We ran DFT (PBEsol) on BiCsF6(11-20) surface (space group R-3) (film 4.0 angstroms in thickness) and found that its computed smallest direct gap is 3.575 eV.
When a 2D sheet of Br3Sb (space group C2/m) (layer number N = 1) is calculated with HSE06 hybrid DFT, the computed smallest direct gap is 3.387 eV.
When FNZr (space group P21/c) is calculated with HSE06@PBE, the computed smallest direct gap is 4.023 eV.
We ran HSE06@PBE on InKTe2(101) surface (space group I4/mcm) (film 5.7 angstroms in thickness) and found that its computed smallest direct gap is 2.640 eV.
We ran PBE0@PBE on orthorhombic BaCl2 (space group Pnma) and found that its computed smallest direct gap is 7.100 eV.
We ran HSE06@PBE on HfO4Zr(010) surface (space group P21/m) (film 5.4 angstroms in thickness) and found that its computed smallest direct gap is 5.572 eV.
When the (11-20) surface of PbSbAsO6 (space group P312) (10.4 Å film) is calculated with HSE06@PBE, the computed smallest direct gap is 3.859 eV.
In the lab, bulk Nb2O5 (orthorhombic, Pbam) shows a band gap of 3.5 eV. We ran DFT (PBEsol) on the (110) surface of R-Nb2O5 (space group C2/m) (11.0 Å film) and found that its computed smallest direct gap is 2.530 eV.
We ran DFT (PBEsol) on Cd5Se2Te3(100) surface (space group I-4m2) (film 6.7 angstroms in thickness) and found that its computed smallest direct gap is 1.244 eV.
We ran HSE06@PBE on Na2O (space group Fm-3m) and found that its computed smallest direct gap is 3.501 eV.
Measurements on bulk BaSe (NaCl type, Fm-3m) find a smallest direct gap of 3.66 eV (single crystal, 2 K, direct gap at X point). When B1 BaSe(001) surface (film 16.4 angstroms in thickness) is calculated with PBE+rVV10L, the computed smallest direct gap is 1.739 eV.
Measurements on bulk CdS (wurtzite, P63mc) find a band gap of 2.42 eV (at Γ). When wurtzite CdS(10-10) surface (film 7.1 angstroms in thickness) is calculated with r2SCAN+D4, the computed smallest direct gap is 2.023 eV.
Experimentally, CSi (F-43m) has a smallest direct gap of 6.0 eV (3C, 298 K). When beta-CSi is calculated with HSE06@PBE, the computed smallest direct gap is 5.761 eV.
We ran HSE06@PBE on a 2D sheet of O2PbSn (space group P4mm) (2-layer-thick film) and found that its computed smallest direct gap is 2.094 eV.
When a 2D sheet of Bi4GeSnTe8 (space group C2/m) (layer number N = 1) is calculated with PBE0@PBE, the computed smallest direct gap is 1.851 eV.
When bulk OZn (wurtzite, P63mc) is measured, the band gap is 3.2 eV. We ran PBE0@PBE on BCT-OZn(100) surface (film 5.6 angstroms in thickness) and found that its computed smallest direct gap is 4.050 eV.